Computed values

| formula | space group | case | functional | result |
|---|---|---|---|---|
| Na2CsNbO4 | I-42m | -1% biaxial strain in the (001) plane | BLYP+D3(BJ) | lowest ω_opt(Γ) (< 0 if imaginary) 93.20 cm-1; average high-frequency dielectric constant 2.978; long-wavelength refractive index n_∞ averaged over polarisation directions 1.726; Δn (n_e − n_o) 0.013 |
| Pt1 Rh1 Ta1 Zn1 | I-4m2 | - | BEEF-vdW | lowest ω_opt(Γ) (< 0 if imaginary) 124.4 cm-1 |
| Ir1 Pb1 Rh1 Ti1 | I-4m2 | - | DFT-PBEsol | lowest ω_opt(Γ) (< 0 if imaginary) 113.2 cm-1 |
| N1 Nb2 | R-3m | - | HISS | lowest ω_opt(Γ) (< 0 if imaginary) 139.8 cm-1 |
| Mn1 Ru2 Sc2 Sn1 | P-3m1 | - | DFT-HSE06 | lowest ω_opt(Γ) (< 0 if imaginary) 117.4 cm-1 |
| Br6 Cu2 Mo1 | R-3 | (0001) plane strained biaxially by +2.4% | rVV10 | lowest ω_opt(Γ) (< 0 if imaginary) 44.52 cm-1 |
| Be1 Li2 Se4 Sn1 | I-4 | - | PET-OMAD-S (machine-learned potential) | lowest ω_opt(Γ) (< 0 if imaginary) 68.51 cm-1 |
| PbP2O6 | C2/m | - | DFT-HSE06 | lowest ω_opt(Γ) (< 0 if imaginary) -551.5 cm-1 |